DFT results

HSE06 on r²SCAN geometries gives an O atom (neighbours Ga at 1.85 Å (which has 4 O), Ga at 1.90 Å (4 O), Zn at 1.92 Å (4 O); 2.28 Å from the defect) at an O vacancy (charge 0; the missing O was bonded to 1 In, 1 Ga and 2 Zn; nearest metals In at 1.5 Å, Zn at 1.8 Å, Ga at 2.0 Å, Zn at 2.5 Å and Ga at 3.6 Å) in non-crystalline In–Ga–Zn oxide with [In]:[Ga]:[Zn] = 1:3:2 (remark: such values missed their lab check; a learned potential made the glass) a ¹⁷O quadrupolar coupling constant C_Q of 5.38 MHz and an electric field gradient asymmetry parameter of 0.59.
LAK on r²SCAN geometries gives an O atom (bonded to 3 Ga; 2.68 Å from the defect) at an O vacancy holding one H (charge -1; as H on metal; the missing O was bonded to 1 Ga and 3 Zn; nearest metals Zn at 1.8 Å, Zn at 1.9 Å, Zn at 1.9 Å, Ga at 2.3 Å and Zn at 3.2 Å) in non-crystalline Ga-Zn oxide of metal composition Ga:Zn = 1:2 (remark: such values missed their lab check; a learned potential made the glass; metals trap two of the electrons, and in HSE06 such forms are almost never as stable as charge +1) a ¹⁷O quadrupolar coupling constant C_Q of 5.21 MHz.